DFT results

An O atom (in OH; bonded to H, and to Si of the surface; accepting an H bond from O, donating an H bond to O) of reacted H2O (split into OH (on Si) and H (on O)) on amorphous SiO₂ after drying, with 1.4 free OH/nm² and exposed, strained Si centers (coverage = 0.69/nm2) was studied in r²SCAN+rVV10 (remark: one small patch, and a learned potential made the glass; the surface is metastable, as it has a lower form; other products may be lower), where its d_O-H equals 0.97 Å, its adsorbate–substrate bond distance d(O–Si) equals 1.63 Å, its H···A distance as acceptor A in O–H···A equals 1.81 Å, its H-to-acceptor separation in the H bond donated to oxygen equals 2.24 Å and its perpendicular height above the outermost heavy atom of the adsorbate-free substrate equals 0.2 Å.

Within transition-state theory on HSE06-D3(BJ)//r²SCAN+rVV10, the reaction HfCl4 → HfCl3* + Cl* at a full inhibitor layer of (dimethylamino)trimethylsilane (bound by SiMe3(NMe2) + H* → SiC3H9* + C2H7N; 2.5 per nm²), less one molecule per cell, on amorphous HfO2 with 6.7 OH per nm² (1.19 nm² cell, gas at 10 Pa) (remark: not checked against measurements; an unconfirmed saddle; in the adsorbed product the ligand only bridges to the surface; one patch of a glass that a learned potential made; with estimated vibrations) is found to have a log10(k_−1/s⁻¹) for the reverse step at 250 °C of 5.5.

Within r²SCAN, an In atom (bonded to 5 O and 1 H; to 4 O without the defect; 2.04 Å from the defect) at interstitial H (charge -1; as H on metal; nearest metals In at 1.9 Å, In at 2.0 Å, In at 2.9 Å, In at 3.1 Å and In at 3.1 Å) in glassy In₂O₃ (remark: such values missed their lab check, which had only other elements; a learned potential made the glass; usually not the lowest form at this charge) is found to have a quadrupole coupling constant C_Q of ¹¹⁵In of -273 MHz and an EFG asymmetry parameter η of 0.67.

the gas-phase reaction Zr(NMe2)3(OSiH3) → Zr(NMe2)3 + OSiH3 was studied in a collision-limit estimate on PBE0-D3(BJ) (remark: not checked against measurements), where its upper-limit estimate of log10(k∞ / s⁻¹) at T = 200 °C equals -41.7, its upper-limit estimate of log10(k∞ / s⁻¹) at T = 300 °C equals -31.1 and its upper-limit estimate of log10(k∞ / s⁻¹) at T = 400 °C equals -23.7.

The reaction SiH2(g) + CH3* → CH2(SiH3)* (insertion in a surface bond) at a surface Si atom on otherwise H-covered 4H-SiC(0001) (a neighbouring Si bears H, 0.98 nm² cell) was studied in transition-state theory on ωB97M-V//r²SCAN+rVV10 (remark: not checked against measurements; a structure isn't fully relaxed), where its log10 r (r in s⁻¹ per free site), from the gas phase at 1 Torr and 1100 °C equals -0.5, its log10 r (r in s⁻¹ per free site), from the gas phase at 1 Torr and 1350 °C equals 0.0 and its log10 r (r in s⁻¹ per free site), from the gas phase at 1 Torr and 1600 °C equals 0.5.

Within r²SCAN-D4/SMD//B3LYP-D4, the aqueous oxidation of the Si-H bond of Si(SiH3)3-H (a cluster model of silicon) by H2O2 with HCl (3 more explicit waters, c(etchant) = 1 mol/L, etchant preassembled, oxidation in one step) (remark: this method missed its lab check) is found to have a Gibbs free energy of the reactant complex relative to the separated reactants at 25 °C of 31.2 kJ/mol, a Gibbs energy of the transition state relative to the separated reactants (Si-O forms, H-O forms, Si-H breaks, O-O breaks and H transfer, 25 °C) of 85.1 kJ/mol and a product-complex free energy at 25 °C, referenced to the free reactants of -389.4 kJ/mol.

the surface reaction TiBr₃_ads → TiBr₂_ads + Br_ads on C54-type TiSi₂(131) terminated by both Si and Ti atoms (axis convention a < b < c) was studied in harmonic transition-state theory on RPBE//rev-vdW-DF2, where its log10 of the forward rate coefficient in s⁻¹ at 200 °C equals 5.8, its log10 of the forward rate coefficient in s⁻¹ at 300 °C equals 6.9, its log10 of the forward rate coefficient in s⁻¹ at 400 °C equals 7.7 and its 300 °C reverse rate constant per site at unit coverages, log10(k/s⁻¹) equals 5.0.

Within DD-RSH-CAM, Mg on the Ga site in beta-gallium oxide (4i Wyckoff site, 6 O neighbours, mean distance 2.00 Å) (remark: a lower state may be missing; the carriers may be the host's own; a charge may not be stable; a further charge may be stable; this method missed its lab check) is found to have a maximum stable charge state, q_max of 1 e.

gaseous Al(OiPr)3 was studied in PBE0-D3(BJ), where its dipole moment equals 0.01 D, its HOMO level equals -7.80 eV, its calculated E_LUMO − E_HOMO equals 7.45 eV, its E_ZPVE equals 777.9 kJ/mol, its S°(298 K) equals 552 J/(mol K) and its wavenumber of the strongest IR-active mode in the harmonic approximation equals 1210 cm^-1.

Within PBE0-D3(BJ), the gas-phase reaction Te(iBu)2 → Te(iBu) + iBu is found to have a Te-C bond length to the leaving ligand in the reactant of 2.157 Å, a total WMBO to the leaving ligand of 0.97, a relaxed force constant of the cleaved bond, before cleavage of 201 N/m, a Σq_Bader over the atoms of the leaving ligand, reactant state of -0.19 e and a bond snapping energy (electronic, unrelaxed fragments) of 279 kJ/mol.

Interstitial Ga in InGaZnO4 (space group P2/m) (with its cations ordered, net spin 1 μB at charge +2 and 0 μB at charge +1, in a metastable form at charge +2) was studied in DD-r²SCAN (remark: one charge is never the lowest (negative U); the same atoms are lower as another defect; such barriers missed their lab check, and real ones can be far lower), where its electron capture barrier from Marcus theory (initial charge state +2) equals 0.00 eV, its classical hole capture barrier at charge +1 from the configuration coordinate diagram equals 1.28 eV and its ΔEb for h⁺ capture (Marcus), initial charge state +1 equals 1.55 eV.

Within spin-polarized r²SCAN+rVV10 on geometries relaxed without spin, a RuO₂(110)/BaTiO₃(001)/RuO₂(110) capacitor (P4mm film, O-terminated electrodes) under short-circuit conditions (11 cation planes thick, ending in TiO2, rutile RuO2 strained to fit the film, abrupt single-domain model) (remark: the same calculation in HSE06 missed its lab check; sensitive to spin) is found to have a φBn at the interface where P points from the electrode into the film of 0.90 eV, an electron injection barrier at the electrode to which the polarization points of 0.87 eV, a φBp at the interface where P points from the electrode into the film of 1.28 eV and a hole SBH at the interface on the head side of the polarization vector of 1.32 eV.

Within transition-state theory on ωB97M-V//PBE0-D3(BJ), the gas-phase reaction GaMe2(OEt) → GaMe2(OH) + C2H4 (remark: not checked against measurements) is found to have a log10 of the high-pressure-limit rate constant in s⁻¹ at 200 °C of -15.3, a log10 of the high-pressure-limit rate constant in s⁻¹ at 300 °C of -10.2 and a log10 of the high-pressure-limit rate constant in s⁻¹ at 400 °C of -6.6.

1/2[110](001) slip in cubic rhodium (space group Fm-3m) was studied in r²SCAN, where its modulus of the Burgers vector for this slip equals 2.688 Å.

Within r²SCAN, layered hexagonal (held flat) Al0.75Sc0.25N with Gd on 12.5% of the cation sites (stress-free, one quasi-random Al30Sc12Gd6N48 cell) (remark: the same calculation in HSE06 missed its lab check; 4f levels left out) is found to have a calculated band gap (counting any defect levels) of 1.79 eV.

the selenium–rhodium neutral-atom pair in isolation (most stable electronic state found, E = 0 for the dissociated atoms) was studied in scalar-relativistic ωB97M-V (remark: not checked against measurements), where its interatomic potential energy U(r) at r = 1.3 Å equals 38.89 eV, its interatomic potential energy U(r) at r = 1.4 Å equals 22.94 eV, its interatomic potential energy U(r) at r = 1.5 Å equals 12.82 eV, its interatomic potential energy U(r) at r = 1.6 Å equals 6.357 eV, its interatomic potential energy U(r) at r = 1.8 Å equals -0.284 eV and its interatomic potential energy U(r) at r = 2 Å equals -2.614 eV.